DFT results

LAK + Boltzmann transport with a constant mean free path predicts that CrB4 in Pnnm (r2SCAN structure, axes c < a < b) (remark: the same calculation in r2SCAN missed its lab check; so anisotropic that a polycrystal's value can lie far from the mean) has an ordinary low-field Hall coefficient RH for B ∥ a at 295 K (negative for electrons) of -4.20 ×10⁻¹⁰ m³/C, an ordinary low-field Hall coefficient RH for B ∥ b at 295 K (negative for electrons) of -28.2 ×10⁻¹⁰ m³/C, a low-field ordinary Hall coefficient RH at 295 K for B ∥ c of 8.63 ×10⁻¹⁰ m³/C and an ordinary RH at 295 K (low-field limit, directional average, negative if electron-like) of -7.94 ×10⁻¹⁰ m³/C.
HSE06 on r²SCAN geometries gives Ru_i in amorphous Si4O5N2 (in charge state +1, EF = (E_VBM + E_CBM)/2, averaged over the most favourable site per cell) (remark: not checked against measurements; a learned potential made the glass) an insertion energy relative to an isolated Ru atom of -2.36 eV.
rev-vdW-DF2//r²SCAN+rVV10 predicts that Si(110):H, one H on each top Si atom, after substituting F for 4.8 H per nm² (1.25 nm² slab cell) (remark: r2SCAN+rVV10 missed its lab check on level shifts) has a vacuum level shift relative to the unmodified surface, referenced to the electrostatic potential deep in the slab of 0.83 eV.
HISS predicts that a regular Hf-O bond near the interface of amorphous HfO2 on amorphous In2O3 (2.0 Å into the amorphous HfO2 from interface 1, total charge 0, reaction: among the atoms of Hf-O + HF, a step that breaks In-O, In-O, In-O, In-O, In-O, Hf-O, Hf-O, Hf-F, Hf-O, Hf-O and Hf-F and forms In-O, In-O, In-O, In-O, Hf-O, Hf-O, Hf-F, Hf-F, Hf-O and Hf-O) (remark: one path at one site in one model; a more direct path may be much lower; may include a change elsewhere in the stack; not checked against measurements) has an Ea,fwd of 1.48 eV and an Ea,rev of 0.81 eV.
optB88-vdW//rev-vdW-DF2 gives Ru(Me-amd)(CO)2 adsorbed on Ru(10-15) (Me-amd: N,N'-dimethylacetamidinate) (remark: the same calculation in rev-vdW-DF2 missed its lab check) an E_f [Ru(s)/CH4(g)/NH3(g)/H2O(g)/H2(g) references] of 3.76 eV.
r²SCAN+rVV10 gives Y- and Ta-codoped o-Hf0.5Zr0.5O2 (Pca2₁), Y at 6.25% and Ta at 6.25% of the cation sublattice ((001) layer biaxially strained by -2%, one Hf14Zr14Y2Ta2O64 quasirandom cell, no configurational averaging) a crystal volume per cation-sublattice site of 32.77 Å³, a mean polar displacement of the anions from their fluorite sites of 0.299 Å and an average biaxial film stress σf (compressive negative) of -9.9 GPa.
r²SCAN + transition-state theory with r²SCAN vibrations predicts that nickel monosilicide in Pnma, no. 62 (0.2 atomic percent excess nickel) (remark: this method missed its lab check on diffusion in compounds; a lower path may exist) has a -d ln D/d(1/kBT) at 300 °C, D being the net-transport (not tracer) diffusivity of Ni along b of 1.24 eV, a log₁₀ of the b-axis Ni diffusivity for net mass transport (not the tracer diffusivity) in cm²/s at 100 °C of -23.3, a log₁₀ of the b-axis Ni diffusivity for net mass transport (not the tracer diffusivity) in cm²/s at 300 °C of -17.4, a log₁₀ of the b-axis Ni diffusivity for net mass transport (not the tracer diffusivity) in cm²/s at 400 °C of -15.8, a D0,b(Ni), net-transport diffusion coefficient, not tracer of 3e-07 cm²/s and a b-axis diffusion activation volume of Ni for net transport, not tracer diffusion of 0.76 atomic volumes.
HSE06-D3(BJ)//r²SCAN+rVV10 gives the reaction O-H* + Hf(MeCp)2Me(OMe) → O-Hf(MeCp)2(OMe)* + CH4 (first ligand exchange) on OH-terminated α-Al2O3(0001) with a bridging-OH coverage of 15.3 per nm² (in-plane supercell area 1.37 nm²) (remark: r2SCAN+rVV10 missed its lab check on barriers) an Ea from the adsorbed state of 1.87 eV, an energy of the transition state above the separated reactants of 0.74 eV, a reverse barrier from the adsorbed products of 2.33 eV and an Ea,overall incl. desorption (largest energy increase from any state to a later one) of 1.87 eV.
r2SCAN gives an oxygen–titanium divacancy (VO–VTi) in rutile (titanium dioxide) (net charge -2 e) a q_Bader(O) for one atom 4.2 Å from the defect center of -1.14 e, a q_Bader(Ti) for one atom 4.4 Å from the defect center of 2.31 e and a q_Bader(O) for one atom 4.7 Å from the defect center of -1.15 e.
rev-vdW-DF2//r²SCAN+rVV10 gives the reaction HfI4 → HfI3* + I* on clean Pt(111) surface (in-plane cell area 1.07 nm²) (remark: not checked against measurements; its electronic state is in doubt) an E(adsorbed products) − E(separated reactants), with the surface annealed of -3.96 eV.
LAK on r²SCAN geometries gives a Zn atom (bonded to 4 O; to 5 O without the defect; 2.35 Å from the defect) at an O vacancy holding one H (charge +1; as H on metal; the missing O was bonded to 1 In, 1 Ga and 1 Zn; nearest metals Ga at 1.9 Å, Zn at 2.3 Å, In at 2.6 Å, Zn at 3.0 Å and In at 3.5 Å) in amorphous multicomponent oxide with In, Ga and Zn cations in a mole ratio of 4:2:3 (remark: such values missed their lab check; a learned potential made the glass) a ⁶⁷Zn NQCC (C_Q) of 50.2 MHz.
r²SCAN + T-matrix and Boltzmann transport gives carbon substituting for phosphorus (CP) in zinc-blende aluminum phosphide in F-43m, no. 216 (1E20 defects/cc, defect charge -1, free-carrier scattering off) (remark: this method missed its lab check on dopants that give free carriers; the defect's scattering is probably a little low) a reduction in lattice thermal conductivity at 300 K of 32 % and an increase in thermal resistivity at 300 K of 4.5 m K/kW.
rev-vdW-DF2 predicts that the surface step BHOC(CH3)(CHC(CH3)(O))* → BOC(CH3)(CHC(CH3)(O))* + H* on the Ni(111) surface (remark: this method missed its lab check) has a forward activation barrier from the adsorbed reactant of 0.25 eV.
r²SCAN+rVV10 predicts that MoO2Cl2 adsorbed on a full inhibitor layer of ethanethiol (bound by EtSH → C2H5S* + ½ H2; 5.0 per nm²), less one molecule per cell, on bare TiN(100) (1.78 nm² cell) (remark: its electronic state is in doubt; the inhibitors move aside, over an unknown barrier) has a shortest distance from the molecule's Mo to an inhibitor's S of 2.61 Å, a nearest-neighbor distance from the molecule's O to surface Ti of 1.90 Å, a vertical position of the precursor's Mo atom relative to the topmost non-hydrogen atom of the unperturbed layer, positive above of -1.6 Å and a net Bader charge on the adsorbed molecule of -1.20 e.
rev-vdW-DF2 gives H(ads) on the (Al,Rh)-terminated (110) face of RhAl (1.3 H atoms per nm², energetically preferred site) a wavenumber ν̃ of the lowest of three localised hydrogen vibrations in a static lattice of 547 cm^-1, a wavenumber ν̃ of the second highest of three localised hydrogen vibrations in a static lattice of 816 cm^-1 and a frequency ν of the stiffest of the three localized H modes with the host held fixed of 1051 cm^-1.
r2SCAN gives the Pd-In compound Pd2In3 in P-3m1, no. 164 (relaxed using the r2SCAN functional) a mean Fermi velocity vF of 10.2 ×10⁵ m/s.